| Compound | Space group | Case | Method | Remark | Energy of substitution [eV] |
|---|---|---|---|---|---|
| RhCoNi4Al6 | Pmm2 | Au on the Ni site (site 4 of 4), 1/8 substitution | HSE06 hybrid DFT | doubtful | 1.18 |
| tetragonal HfO2 | - | W on the Hf site, 1/16 substitution | GGA-PBEsol | doubtful: two programs disagree under PBEsol | 6.25 |
| Hf5Ru3 | P4/mmm | Ir on the Ru site (site 1 of 2), 1/12 substitution | PET-OMAD-S (machine-learned potential) | - | -0.62 |
| ferroelectric orthorhombic ZrO2 | - | Fe on the Zr site, 1/8 substitution | HSE06 hybrid DFT | - | 8.24 |
| TaW3S2Se6 | P3m1 | As on the S site (site 2 of 2), 1/6 substitution | rMS-RPBEl | doubtful: it includes the strain energy of another functional's geometry | 1.69 |
| LaHf2Pd9 | P4/mmm | Au substituting for Pd (site 1 of 4), 1 in 18 | HSE06 hybrid DFT | doubtful: it includes the strain energy of another functional's geometry | 1.08 |
| Ti2MnIn | P4/mmm | Tl on the In site, 1/8 substitution | r2SCAN+SOC | doubtful: it includes the strain energy of another functional's geometry | 0.60 |
| HfSnS4 | Imma | Bi on the Hf site, 1/4 substitution | optB88-vdW | doubtful: it includes the strain energy of another functional's geometry | 4.93 |